First-principles data

| compound | symmetry | system | functional | remark | result |
|---|---|---|---|---|---|
| LaBrI2 | Cmcm | sheet, 1 layer | HSE06+D3 | - | cleavage energy 0.2 J/m² |
| ordered Ta0.5Nb0.5N | P321, #150 | As(N) (next to 2 Nb and 3 Ta), 1 in 18 | HSE06 | doubtful: it includes the strain energy of another functional's geometry | substitution energy E_sub 5.9 eV |
| ordered Sr0.5Ca0.5O | P4/mmm, #123 | Vac(O)^0 (next to 4 Ca and 2 Sr), 32-atom cell, from the pure elements | r2SCAN | - | energy of formation 6.9 eV |
| ordered Sb2S0.5Te2.5 | - | Vac(Sb)^0 (next to 2 S and 4 Te) in a sheet, 40-atom cell, from the pure elements | HSE06 | doubtful: it includes the strain energy of another functional's geometry | energy of formation 1.8 eV |
| MgCdHg2S4 | I-42m | Tl substituting for Cd, 1 in 8 | HISS | doubtful | net spin magnetisation per cell 1 μB |
| Hf2Fe2Zn | P4/mbm, #127 | Mn(Fe), 1 in 12 | r2SCAN | - | density of states within about 0.4 eV of the Fermi energy 0.719 states/eV per atom; spin polarisation in the vicinity of the Fermi level -1.96 %; net spin magnetisation per cell 16.84 μB; max. atomic spin moment m_s 1.981 μB |
| Cd2HgZn3S6 | P3m1, #156 | In(Zn) (site 1 of 3), 1 in 12 | r2SCAN | - | a-axis lattice constant 3.997 Å; cell length c 19.82 Å; avg. dopant–NN distance (4 neighbors) 2.567 Å; ΔV_atom/V_atom 1.823 % |
| (10-10) Mg2IrAl3 surface | P6_3/mmc, #194 | 9.1 Å film | HSE06 | - | density of states within about 0.2 eV of the Fermi energy 0.339 states/eV per atom |
| ordered Hf0.5Zr0.5TiAs | I4mm, #107 | - | PBEsol | - | cell volume per atom 17 Å³ per atom |
| Sr2SnO2S2 | C2/m, #12 | - | r²SCAN+D3(BJ) | - | cell volume per atom 20 Å³ per atom |
| BaCoSO | P21/m | Cl substituting for S, 1 in 8 | r²SCAN+rVV10 | - | substitution energy E_sub 0.3 eV |
| Mg8In | I4/mmm, #139 | B(i)^0, 27-atom cell, Mg-rich | OFR2 | doubtful: it includes the strain energy of another functional's geometry | energy of formation 0.9 eV |
| CuAgIn2Sn2Se8 | Imm2 | - | mBEEF | doubtful: it includes the strain energy of another functional's geometry | formation energy from the elements -0.4 eV/atom |
| LiCdI3 | C2/m, #12 | - | rev-vdW-DF2 | - | direction-averaged hole mass m_h (harmonic mean) 0.722 mₑ |
| TaWMo2Se8 | Imm2, #44 | Nb(Mo), 1 in 4 | r²SCAN+D3(BJ) | doubtful: the cells may differ in a second way, such as a distortion that only some of them made, so their differences needn't come from the stated change | substitution energy E_sub -0.7 eV |
| MnCr2Se4 | P-1, #2 | Se(i)^0, 28-atom cell, from the pure elements | MACE-MPA-0 (machine-learned potential) | doubtful | energy of formation 2.3 eV |
| Rb2NiCl5 | I4mm, #107 | Sr(Rb), 1 in 8 | r²SCANh | - | calculated max. energy gap near E_F 1.017 eV; calculated electronic gap between occupied and empty levels 0.387 eV; net spin magnetisation per cell 5 μB; max. atomic spin moment m_s 1.419 μB |
| CaHOAt | C2/m | (010) surface, 6.2 Å film | TM | doubtful: it includes the strain energy of another functional's geometry | surface energy per unit area 0.4 J/m² |
| TiV2WN2 | Imm2 | (100) surface, 5.9 Å film | r2SCAN | - | work function 3.9 eV |
| Ge6TeSeS4 | Cm, #8 | - | rev-vdW-DF2 | - | formation energy from the elements -0.4 eV/atom |
| (11-20) ordered In0.75Ga0.25P0.25As0.75 surface | P3m1, #156 | 10.5 Å film | r2SCAN | - | surface energy per unit area 0.5 J/m² |
| Ni8InSn2 | Immm, #71 | - | LDA | doubtful: it includes the strain energy of another functional's geometry | formation energy from the elements -0.1 eV/atom |
| Zr3Co4Ge2Si2 | Immm | neutral Zr vacancy (12-fold site), 33-atom cell, from the pure elements | MS-B86bl | doubtful: it includes the strain energy of another functional's geometry | energy of formation 4.7 eV |
| VTaO4 | C2/m | neutral Ta vacancy, 36-atom cell | HSE12s | - | calculated electronic gap between occupied and empty levels 1.714 eV; net spin magnetisation per cell 7 μB; max. atomic spin moment m_s 1.592 μB |